Calculated properties

hexagonal EuCuSb (space group P6<sub>3</sub>/mmc); r2SCAN; small-sphere absorption in water over the 400–700 nm range: 14 μm²/μm³; small-sphere absorption in water over the 700–1350 nm range: 2.2 μm²/μm³
monoclinic RbGeIBr<sub>2</sub> (space group P2<sub>1</sub>/m); r2SCAN with spin–orbit coupling; r2SCAN band gap with spin-orbit coupling: 2.78 eV
tetragonal La<sub>2</sub>Rh<sub>2</sub>Zn (space group P4/mbm); r2SCAN; small-sphere absorption in water over the 400–700 nm range: 15 μm²/μm³; small-sphere absorption in water over the 700–1350 nm range: 4.3 μm²/μm³
MgCuAs2 (space group Fmmm); r2SCAN; bulk resistivity times mean free path along the axis where the product is largest: 43.0 ×10⁻¹⁶ Ω m²